Computed values

compound, case, method, remark, energy change on moving the solute from its most stable bulk Ru site to the most stable segregation site (negative if bound) [eV]
cobalt at the Σ7 twist grain boundary on the (0001) plane of hcp ruthenium, 0.75 solute atoms per nm², RPBE, the same calculation in r2SCAN missed its lab check, -0.21